Computed values

formula & system & functional & remark & result \\
\hline
the reaction Al(N(CH3)2)(MeCp)* → Al(MeCp)* + N(CH3)2* on Al-terminated D023-ZrAl3(110) & - & RPBE//rev-vdW-DF2 & - & reaction barrier measured from the adsorbed reactant 0.65 eV \\
the reaction Hf(N(CH3)2)(NH3)(Cp)* → Hf(NH3)(Cp)* + N(CH3)2* on Hf/N-terminated HfN(100) & - & r2SCAN+rVV10//rev-vdW-DF2 & the same calculation in rev-vdW-DF2 missed its lab check & reaction barrier measured from the adsorbed reactant 1.21 eV \\
the reaction AlH(dmap)* → Al(dmap)* + H* on Al-terminated Ni2Al3(10-11) & dmap: 1-dimethylamino-2-propoxide & optB88-vdW//rev-vdW-DF2 & the same calculation in rev-vdW-DF2 missed its lab check & reaction barrier measured from the adsorbed reactant 0.48 eV \\
the reaction HCOOH* → HCO* + OH* on Ru(0001) precovered with 11.8 F per nm² & 1.02 nm² cell & optB88-vdW//rev-vdW-DF2 & the same calculation in rev-vdW-DF2 missed its lab check on clean surfaces' barriers; the barrier may be too high, as the path starts above the reactants' lowest state & reaction barrier measured from the adsorbed reactant 2.12 eV; E$_{TS}$ − E(separately adsorbed products) 0.43 eV; energy of the activated complex relative to the reactant in the gas phase 0.70 eV; TS energy shift, covered minus clean surface, gas-referenced 1.31 eV \\
reaction Si3H8* → SiH3SiH2* + SiH3* on Si-terminated MnP-type RhSi(011) (axes b < a < c) precovered with 10.1 F per nm² & supercell area of 1.58 nm² & r2SCAN+rVV10//rev-vdW-DF2 & the same calculation in rev-vdW-DF2 missed its lab check on clean surfaces' barriers; the surface itself rearranges; the layer rearranges into a lower form than its reference; the layer has a lower arrangement that the search missed; counts from the reactant's rearranged layer; the top may be too high, as its layer is in a higher form than the reactant's; may include a further rebuilding of the surface; only an estimate, as no saddle converged & reaction barrier measured from the adsorbed reactant 1.51 eV \\
reaction TiCp2* → Ti(Cp)* + (Cp)* on Si/Ti-terminated Ti5Si3(0001) & - & RPBE//rev-vdW-DF2 & the program warned about an electronic state & reaction barrier measured from the adsorbed reactant 0.31 eV \\
N$_{2}$H$_{4}$* dissociation to 2 NH$_{2}$* on Ir(111) pre-covered with 7.8 F atoms/nm² & supercell area of 1.03 nm² & RPBE//rev-vdW-DF2 & - & reaction barrier measured from the adsorbed reactant 0.76 eV; E$_{TS}$ − E(separately adsorbed products) 0.90 eV; TS energy shift, covered minus clean surface, gas-referenced -1.36 eV \\
*Al(CH$_{3}$)F → *Al(CH$_{3}$) + *F on the Al/Ru-terminated RuAl(110) facet & - & rev-vdW-DF2 & this method missed its lab check; the top lies below the separated reactants or products & reaction barrier measured from the adsorbed reactant 0.46 eV \\